First-principles data

subsurface interstitial N under the Al/Ni-terminated NiAl(110) surface, the most weakly bound atom of an adsorbed layer of 10.0 N atoms/nm² (7 per cell), with the others left on the surface, most stable site up to 2.15 Å deep
functional: RPBE on rescaled rev-vdW-DF2 geometries
remark: the same calculation in rev-vdW-DF2 missed its lab check on pure metals; the layer reconstructs the surface, and other reconstructions may be lower; reference state: metastable, as a structure with a displaced host atom lies over 1 eV lower
energy relative to N on the surface: 0.82 eV

subsurface N interstitial in Si-terminated h-MoSi₂(101̄1), least tightly bound of 4 adsorbed N per cell (5.6 per nm²), incorporated at its most favorable site 2.15 to 4.3 Å into the slab, with the others kept on the surface
functional: rev-vdW-DF2
remark: this method missed its lab check on pure metals; the layer reconstructs the surface, and other reconstructions may be lower; reference state: metastable, as a structure with another adatom moved lies lower
energy relative to N on the surface: 2.28 eV